Computed values

formula, case, functional, remark, cation ⟨q_Bader⟩ in cation layer 7 [e], cation ⟨q_Bader⟩ in cation layer 8 [e]
wurtzite-type Al0.67Sc0.33N(0001) capacitor with Ti-terminated TiN(111) electrodes at zero bias, "8 cation planes thick, ordered alloy with zigzag chains of the rarer cation, rock-salt TiN strained to fit the film, single domain, with Al in place of the metal of the electrode's first plane at its top interface, polarized away from the top interface, planes counted from the interface that the polarization points away from", r²SCAN+rVV10, not checked against measurements; the electrode is strained by up to 5.6%; an interface reacted, 2.22, 1.72
wurtzite AlN(0001) film sandwiched between two Nb(111) electrodes under short-circuit boundary conditions, "8 cation planes thick, bcc Nb strained to fit the film, abrupt single-domain model, planes counted from the interface that the polarization points away from", r²SCAN+rVV10, not checked against measurements; an electrode reconstructed, 2.40, 1.89
a shorted capacitor of wurtzite Al0.86B0.14N (0001) between V-ended VN(111) electrodes, "8 cation planes thick, ordered alloy with zigzag chains of the rarer cation, rock-salt VN strained to fit the film, single domain, planes counted from the interface that the polarization points away from", r²SCAN+rVV10, not checked against measurements; an interface reacted, 2.37, 1.73